Calculations on BiSbSe4 (space group Cmcm) with PBE yield a formation energy of 0.01 eV per atom.

Calculations on Ga3P2As (space group Imm2) with r2SCAN yield a formation energy of -0.50 eV per atom.